First-principles data

At the LC-ωPBE-D3(BJ)/SMD//B3LYP-D4 level, the aqueous cleavage of the Si-B bond of SiH2(OH)-BH3⁻ (a cluster model of boron-doped silicon) by acid hydrolysis with H3O⁺ (3 further explicit waters, etchant at 1 mol/L, direct path with no adduct) (remark: this method missed its lab check; probably too high, as the hydronium must stay beside the bond) shows a Gibbs energy of the reactant complex relative to the separated reactants (25 °C) of 20.4 kJ/mol, a Gibbs energy of the first transition state relative to the separated reactants (H transfer, 25 °C) of 70.3 kJ/mol, a Gibbs energy of the intermediate relative to the separated reactants (with the bond whole, 25 °C) of 6.5 kJ/mol, a Gibbs energy of the second transition state relative to the separated reactants (Si-O forms and Si-B breaks, 25 °C) of 21.1 kJ/mol and a Gibbs energy of the product complex relative to the separated reactants (25 °C) of -53.0 kJ/mol.

According to transition-state theory on HSE06//r2SCAN+rVV10, an adsorbed Os monomer on ML 1T-ZrS$_{2}$ (remark: the same calculation in r2SCAN+rVV10 missed its lab check on barriers; assumes that the spin changes freely along the path; the prefactor is assumed, and may be tenfold off) has a rate per path of hopping in the easiest direction (25 °C) of 0.0013 s⁻¹, a rate per path of hopping in the easiest direction (100 °C) of 2.3 s⁻¹, a rate per path of hopping in the easiest direction (250 °C) of 13000 s⁻¹ and a rate per path of hopping in the easiest direction (400 °C) of 1.6e+06 s⁻¹.

At the PW6B95-D3(BJ)//ωB97X-D3(BJ) level, the gas-phase protolysis Si(CH3)4 + CH3CH2OH → Si(CH3)3(OCH2CH3) + CH4 shows a reaction enthalpy at 298 K of -110.8 kJ/mol.

According to rev-vdW-DF2, an ordered monolayer of the phosphonic acid C6H2F5O3P (R-PO(OH)2 → RPO3H* + H*, R = pentafluorophenyl, H* on a surface anion) on uncoated wurtzite-phase ZnO (10$\bar{1}$0) (grafting density 2.98 molecules/nm², 1 per simulation cell) (remark: this kind of calculation missed its lab check; such changes were mostly too negative) has a change in work function on coating (the step in the vacuum level, with no band bending) of 0.92 eV.

At the hybrid DFT (HSE06) level, tellurium-site arsenic (As$_{Te}$) in ordered Mg$_{0.75}$Cd$_{0.25}$Te (space group P$\bar{4}$3m) (atomically ordered alloy) (remark: a further charge may be stable; not checked against measurements) shows a highest stable charge of 1 e and a lowest stable charge of -1 e.

At the PBE0-D3(BJ)/SMD//B3LYP-D4 level, aqueous Si–N cleavage of the SiF3-NHSi(OH)3 cluster model of SiN_x with water as the reactant and H3PO4 as the promoter (3 added explicit waters, c(etchant) = 1 mol/L, along the associative path) (remark: this method missed its lab check; in ωB97M-V/SMD it lies below a neighboring minimum, so is no barrier from that side) shows a Gibbs energy of the fourth transition state relative to the separated reactants (H transfer, 25 °C) of -26.3 kJ/mol and a Gibbs energy of the fifth transition state relative to the separated reactants (2 H transfers, 25 °C) of 18.5 kJ/mol.

At the DFT-PBEsol level, w-AlN with 6.25% Si and 2.08% compensating vacancies on the cation sublattice (film orientation (0001), -3% biaxial strain, single quasi-random Al$_{44}$Si$_{3}$N$_{48}$ supercell, lowest unconstrained path located for switching 48 formula units) (remark: not checked against measurements) shows a switching barrier of 80.0 meV per formula unit.

At the DFT (r2SCAN) level, Al$_{3}$Nb (space group I4/mmm) (tI8 D0₂₂, shear loading on (010) toward [100], all other stresses relaxed) shows a distance between the Al-Al neighbours that the load stretches most (at 17.5% shear strain) of 3.005 Å, a distance between the Al-Al neighbours that the load stretches most (at 21% shear strain) of 3.075 Å, a distance between the Al-Al neighbours that the load stretches most (at 24.5% shear strain) of 3.146 Å, a distance between the Al-Al neighbours that the load stretches most (at 26.3% shear strain) of 3.184 Å, a distance between the Al-Al neighbours that the load stretches most (at 28% shear strain) of 3.221 Å and a distance between the Al-Al neighbours that the load stretches most (at 29.8% shear strain) of 3.260 Å.

According to harmonic transition-state theory on r2SCAN+rVV10//rev-vdW-DF2, the decomposition of surface-bound CH$_{3}$CH$_{2}$I to surface-bound CH$_{3}$CHI and H on Rh(111) with 9.9 coadsorbed CO per nm² (1.01 nm² surface supercell) (remark: the same calculation in rev-vdW-DF2 missed its lab check on clean surfaces' barriers; the slab's lower magnetic state isn't used) has a log10 of the forward rate constant in s⁻¹ (200 °C) of 0.5, a log10 of the forward rate constant in s⁻¹ (300 °C) of 2.5, a log10 of the forward rate constant in s⁻¹ (400 °C) of 3.9 and a log10 of the reaction probability per collision from the gas (300 °C, if the layer doesn't block it) of -4.5.

According to transition-state theory with Eckart tunneling on ωB97M-V//ωB97X-D3(BJ), the gas-phase formation of RuOBrF3 and HF from RuOF4 and HBr by protonolysis (remark: this method missed its lab check on rates; part of the path wasn't followed, so the barrier may be higher) has a log10 of the reaction probability per collision (100 °C, high-pressure limit) of -9.9, a log10 of the reaction probability per collision (200 °C, high-pressure limit) of -8.6, a log10 of the reaction probability per collision (300 °C, high-pressure limit) of -7.7 and a log10 of the reaction probability per collision (400 °C, high-pressure limit) of -7.1.

At the optB86b-vdW on r2SCAN geometries level, Fe impurity in Pd$_{2}$Si (space group P$\bar{6}$2m) (chemical-potential range limited by precipitation of the pure elements or by vacancies forming spontaneously, without other compounds as competing phases) (remark: the same calculation in r2SCAN missed its lab check; this route is in doubt) shows an equilibrium activation energy of diffusion by Pd vacancies, from its most stable site (Pd-rich) of 3.79 eV and an equilibrium activation energy of diffusion by Pd vacancies, from its most stable site (Si-rich) of 1.56 eV.

At the DFT (r2SCAN) level, P on Zr's site in amorphous Ru50Zr50 (mean over sites) (remark: not checked against measurements; a learned potential made the glass; only 1 site gave a value; sites were chosen for an easy hop of the host's atom) shows a barrier to hop into a neighbouring Zr vacancy of 0.17 eV.